{"compound": "(110)-oriented Rh2ZrMg surface", "space_group": "Fm-3m", "method": "PBEsol", "work function [eV]": 4.20}
{"compound": "Hf3Ni4Si4", "space_group": "Immm", "system": "(015) surface, no spin", "method": "r2SCAN", "work function [eV]": 4.27}
{"compound": "PdPt3Pb4", "space_group": "P21/m", "system": "(210) surface", "method": "r2SCAN", "work function [eV]": 4.31}
{"compound": "(11-23)-oriented W3KTe3 surface", "space_group": "R-3", "method": "r²SCAN+rVV10", "work function [eV]": 4.16}
{"compound": "(0001)-oriented SrBaAs surface", "space_group": "R-3m", "system": "a different cut", "method": "r²SCAN+rVV10", "work function [eV]": 2.91}
{"compound": "(201)-oriented La3BC2N surface", "space_group": "Cmcm", "method": "r2SCAN", "work function [eV]": 1.98}
{"compound": "(116)-oriented V5B6 surface", "space_group": "I4_1/amd", "method": "r2SCAN", "work function [eV]": 4.64}
{"compound": "Zr19N20", "space_group": "I4/m", "system": "(120) surface", "method": "r2SCAN", "work function [eV]": 2.18}
{"compound": "(131)-oriented Hf3Sc2P6 surface", "space_group": "C2/m", "method": "r2SCAN", "work function [eV]": 4.65}
{"compound": "Sc2Hf2TaSi3", "space_group": "Cmcm", "system": "(111) surface", "method": "PBEsol", "work function [eV]": 3.30}
{"compound": "(0001)-oriented Zr2TlAsTe2 surface", "space_group": "P-3m1", "method": "r²SCAN+rVV10", "work function [eV]": 2.93}
{"compound": "(071)-oriented Tc2Mo2Ti3 surface", "space_group": "Cmcm", "method": "r2SCAN", "work function [eV]": 3.66}
{"compound": "(10-11)-oriented hexagonal ZrP surface", "space_group": "P6_3/mmc", "method": "r2SCAN", "work function [eV]": 4.39}
{"compound": "Sm4Re3Al5", "space_group": "C2221", "system": "(110) surface", "method": "r2SCAN", "work function [eV]": 3.22}
{"compound": "(411)-oriented CuPt8 surface", "space_group": "I4/mmm", "method": "r2SCAN", "work function [eV]": 5.51}
{"compound": "YRh2B2", "space_group": "Fddd", "system": "(010) surface", "method": "r2SCAN", "work function [eV]": 4.26}
{"compound": "(10-17)-oriented ScMn4N5 surface", "space_group": "R-3m", "method": "r2SCAN", "work function [eV]": 3.70}
{"compound": "(10-12)-oriented Co3Sc2Ge surface", "space_group": "P6_3/mmc", "method": "r2SCAN", "work function [eV]": 3.14}
{"compound": "(100)-oriented Au5Os9Hf12 surface", "space_group": "Cmmm", "method": "r2SCAN", "work function [eV]": 4.81}
{"compound": "Ti7C4Bi3", "space_group": "Immm", "system": "(001) surface", "method": "PBEsol", "work function [eV]": 4.38}
{"compound": "(111)-oriented SnIr2Te surface", "space_group": "Pmmn", "method": "r2SCAN", "work function [eV]": 4.56}
{"compound": "(001)-oriented BiZrSc surface", "space_group": "I4/mmm", "method": "r²SCAN+rVV10", "work function [eV]": 2.95}
{"compound": "(111)-oriented PbPd2Sm surface", "space_group": "Fm-3m", "method": "r2SCAN", "work function [eV]": 4.25}
{"compound": "(10-2)-oriented Ga2Zr6C surface", "space_group": "P2_1/c", "method": "r2SCAN", "work function [eV]": 3.51}